DFT results

## YHf3S6 (space group C2/m), (131)-oriented surface
r2SCAN+rVV10 results
surface energy per unit area: 0.7 J/m^2

## A7 P
r2SCAN+rVV10 results
E_form: 0.1 eV atom⁻¹
lab value: P (red): formation enthalpy -18.41 kJ/mol, or -0.1908 eV/atom (298 K, relative to yellow phosphorus)